Simulation summary

crystal & space group & system & functional & remark & result \\
\hline
TiZrSr$_2$O$_6$ & P4/mmm, no. 123 & - & DFT (PBE) & doubtful & hole conductivity effective mass (directional harmonic mean) 1.321 m0 \\
La2LuAlO6 & C2/m & -0.8% uniaxial strain along [001] & PBE+D3 & - & hole conductivity effective mass (directional harmonic mean) 1.429 m0; elastic strain energy 0.659 meV atom⁻¹; σ$_{uniaxial}$ (tensile > 0) -2.050 GPa \\